DFT results

At the ωB97M-V/SMD//B3LYP-D4 level, hydrolytic Si–N scission by the acid H3O⁺(aq) in a Si(NHSiH3)(OH)2-NHSiH3 cluster representing silicon nitride (3 additional explicit water molecules, 1 M etchant, associative mechanism) (remark: this method missed its lab check) shows an electronic energy of the fourth intermediate relative to the separated reactants (adduct) of -93.5 kJ/mol.
At the ωB97M-V/SMD//B3LYP-D4 level, hydrolytic Si–N scission by the acid H3O⁺(aq) in a Si(NHSiH3)(NH2)2-NH2 cluster representing silicon nitride (3 additional explicit water molecules, 1 M etchant, associative mechanism) (remark: this method missed its lab check) shows an electronic energy of the fourth intermediate relative to the separated reactants (adduct) of -162.6 kJ/mol.